Simulation summary

WF6 adsorbed on amorphous SiO2 with 4.1 F per nm², coverage 0.69 per nm², intact
functional: RPBE-D3//r2SCAN+rVV10
remark: not checked against measurements; one small patch, and a learned potential made the glass; the surface is metastable, as it has a lower form
E_ad (negative values indicate attraction to the surface): -0.48 eV